First-principles data

compound	system	theory	remark	result
pristine monoclinic HfO2(-111)	F atom (in F5Mo; bonded to Mo; one of 2 alike) of the adsorbed product of the step MoF6 → MoF5* + F*, at a coverage of 0.76/nm²	r2SCAN ΔSCF on r2SCAN+rVV10 geometries	not checked against measurements; the product may have lower forms	F 1s core-level shift (CLS) from the line of F bound to Mo in gas-phase MoF6 -3.27 eV; F 1s XPS shift due to initial-state effects, relative to Mo-bound F in MoF6 vapor -1.99 eV; electronic relaxation part of the fluorine 1s XPS shift, referenced to F attached to Mo in MoF6 vapour -1.28 eV
gas-phase reaction Si2H6 → SiH2 + SiH4	-	transition-state theory on ωB97M-V	not checked against measurements; the saddle lies below the separated products	log10[k∞(200 °C)/s⁻¹] -6.8; log10[k∞(300 °C)/s⁻¹] -2.6; log10[k∞(400 °C)/s⁻¹] 0.1